First-principles data

[r2SCAN meta-GGA] CdHSI in Pmn21: largest coupling of a longitudinal thickness vibration = 31.3 %, largest longitudinal piezoelectric strain coefficient = 59.1 pC/N, largest longitudinal piezoelectric stress coefficient = 1.34 C/m², largest transverse coefficient e31,f of a clamped film = 0.91 C/m², largest longitudinal piezoelectric voltage coefficient = 293.9 mV m/N, largest harvesting figure e31,f²/ε = 5.3 GPa
[r²SCAN+rVV10] K2PdPt2Se4 in Fmmm: theoretical band gap = 0.59 eV
[isotropic Eliashberg theory in PBEsol] LaPt3Si in P4mm: superconducting temperature by isotropic Eliashberg theory = 1.0 K [observed: superconducting temperature = 0.6 K]
[PBEsol, for the best-conducting or the mean polarisation] Na2TiNiH6 in P4/mmm, wavelength: 1064, thickness: 10: energy of the lowest plasmon for the best-conducting or the mean polarisation = 8.07 eV